At the SCAN level, the (001) surface of HfZrO4 (P21/c) (10.8 Å film) shows an ionization potential of 6.85 eV.
According to DFT (r2SCAN), the TiSiO₄ (100) surface (#31) (8.4-Å-thick slab) has an ionization potential of 6.52 eV.
According to DFT-PBEsol, Ba3SrS6 (Imm2) has a volume of 26.6 Å³ per atom.
At the HSE06@PBE level, the MgZnO₂ (112̄0) surface (#156) (9.8-Å-thick slab) shows a computed band gap of 3.87 eV. In the lab, Mg0.5Zn0.5O (alloy) shows a band gap of 4.5 eV (film, metastable solid solution).
At the DFT (r2SCAN) level, Ge substituting for Ga (Ge_Ga) in a sheet of InGaS₂ (11.1% Ge substitution) shows a height between the outermost atoms of 4.915 Å, a mean distance from the doped site to its 4 nearest neighbours of 2.536 Å and a change in area per atom of 1.147 %.
At the DFT-PBEsol level, TiVGe₂ (#44) shows a formation energy of -0.36 eV per atom.
At the WC level, the beta-Co (111) surface (10.0-Å-thick slab) shows a net magnetic moment of 1.66 μB per atom.
According to DFT (LDA), FeCoB (#69) (remark: doubtful: it includes the strain energy of another functional's geometry) has a formation energy of -0.39 eV per atom.
According to Stillinger-Weber (force field), Cd2ZnS2Se (I-4m2) has a volume of 23.9 Å³ per atom.
At the DFT-PBEsol level, the TaNbN₂ (112̄0) surface (#187) (5.9-Å-thick slab) shows a density of states within about 0.2 eV of the Fermi level of 0.626 states/eV per atom.
According to DFT (LDA), the KTiSe₂ (112̄0) surface (#160) (3.7-Å-thick slab) has an ionization potential of 3.57 eV.
According to DFT (r2SCAN), neutral antisite N on the P sublattice (N_P) in GaAlNP (#160) (52-atom simulation cell) has a density of states within about 0.4 eV of the Fermi level of 0.086 states/eV per atom.